PBEsol ΔSCF on r²SCAN+rVV10 geometries predicts that an I atom (bonded to H, and to Ti of the surface) of intact adsorbed HI on clean TiN(100) (coverage 0.86 per nm²) (remark: not checked against measurements; at best metastable, as a reacted form is lower) has a core-level I 3d5/2 binding-energy shift (relative to I bonded to H in gaseous HI, after adding the adsorbate-free surface's work function) of -3.45 eV.
DD-RSH-CAM gives Ru on Mg's site in MgZn7Se8 (F-43m) (an ordered alloy) a distance from the Ru atom to its nearest neighbour, Se (charge +2) of 2.34 Å, a displacement of the Ru atom from the lattice site (charge +2) of 0.03 Å, a distance from the Ru atom to its nearest neighbour, Se (charge +1) of 2.38 Å, a displacement of the Ru atom from the lattice site (charge +1) of 0.09 Å, a distance from the Ru atom to its nearest neighbour, Se (charge 0) of 2.53 Å and a displacement of the Ru atom from the lattice site (charge 0) of 0.01 Å.